Calculated properties

Formula & Symmetry & Case & Theory & Result \\
\hline
Co1 Ge2 O6 Sr1 & #15 & (010) face & r²SCAN+U & E$_{ads}$(H$_2$O) on a metal or metalloid ion -1.09 eV; E$_{ads}$(NH$_3$) on a metal or metalloid ion -1.01 eV; cation-site adsorption energy of H$_2$O relative to that of NH$_3$ -0.08 eV \\
Ba2 Cd2 Cu2 S5 & #12 & - & r²SCAN+rVV10 & shear modulus G 25 GPa; E-modulus 65 GPa \\
Lu4 O9 Sr3 & #155 & - & r²SCAN & cell volume per atom 15.3 Å³/atom \\
Nb1 Ru2 Zn1 & #123 & - & r²SCAN & compression modulus 232 GPa \\
N48 Ni1 W23 & #5 & - & HSE06 & calculated VBM–CBM gap 0.65 eV \\
wurtzite-derived MgGeN$_2$ & - & (100) face & the study of adsorption in HSE06+D4 (starting from r²SCAN's structures) & adsorption energy of oxygen from HSE06 with the D4 dispersion correction 1.36 eV; adsorption energy of sulfur from HSE06 with the D4 dispersion correction -0.76 eV; E$_{ads}$(O) − E$_{ads}$(S) (HSE06+D4) 2.119 eV \\
Li2 Pt5 Si3 & #36 & - & r²SCAN & compression modulus 152 GPa \\
Cu1 S32 Y16 Zn7 & #215 & (110) face & r²SCAN & specific surface energy 0.71 J m-2 \\